- Hf$_5$N$_6$Zr (C2/m): r²SCAN separation of the closest pair of atoms 2.223 Å
- AgAl$_5$Ta$_2$ (P4/mmm): GGA-PBE N(E) within ~0.4 eV of E$_F$ 0.534 states/eV per atom